{"compound": "rock-salt magnesium telluride", "method": "r2SCAN meta-GGA", "lattice parameter a [angstrom]": 5.944, "D_calc [g/cm^3]": 4.804, "average distance from each atom to its closest neighbor [angstrom]": 2.972, "minimum distance between any two atoms [angstrom]": 2.972, "observed": "MgTe (wurtzite, P63mc): density 3.85 g/cm³"}
{"compound": "trigonal Ge3 S1 Se1 Te1", "space_group": "P3m1, No. 156", "system": "aluminum substitutional on germanium (next to 3 S and 3 Se), 1/12 substitution", "method": "DFT-LDA", "substitution energy [eV]": -0.52}